Computed values

Calculations on a C atom (in C5HF6O2; bonded to O and 2 C; one of 2 alike) of reacted hexafluoroacetylacetone (enol) (split into C5HF6O2 (on Hf) and H (on O)) on hydroxylated monoclinic HfO2(001), with 7.6 bridging OH per nm² (coverage 0.95 per nm²) with HSE06 ΔSCF on r2SCAN+rVV10 geometries (remark: its lab check passed, but had no case like this; other products may be lower; less sure, as electrons probably drifted into a level that the hole pulls down) yield a BE(C 1s) relative to E_vac of the surface prior to adsorption (single-line experimental calibration) of 292.83 eV.
With HSE06 ΔSCF on r2SCAN+rVV10 geometries, we obtain for a C atom (in C4H10O2Si; bonded to 3 H and C; one of 2 alike) of the adsorbed product of the step O-H* + O-Si(OEt)3* → (O)2Si(OEt)2* + EtOH (earlier: Si(OEt)4 binds at O-H and loses OEt as EtOH) on hydroxylated α-Al2O3 (0001) facet with bridge-bonded OH at a surface concentration of 15.3/nm² (θ = 0.73 nm⁻²) (remark: its lab check passed, but had no case like this; the product may have lower forms) a BE(C 1s) relative to E_vac of the surface prior to adsorption (single-line experimental calibration) of 289.44 eV.
Calculations on a C atom (in C2H7NOSb; bonded to 3 H and N; C-N 1.47 Å) of the adsorbed product of the step O-Sb(NMe2)2* + H2O → O-Sb(NMe2)(OH)* + HNMe2 (earlier: Sb(NMe2)3 binds at O-H and loses NMe2 as HNMe2) on α-cristobalite SiO2(101) with 4.9 single silanols per nm² (coverage 0.61 per nm²) with PBEsol ΔSCF on r2SCAN+rVV10 geometries (remark: its lab check passed, but had no case like this; the product may have lower forms; less sure, as electrons probably drifted into a level that the hole pulls down) yield a BE(C 1s) relative to E_vac of the surface prior to adsorption (single-line experimental calibration) of 291.91 eV.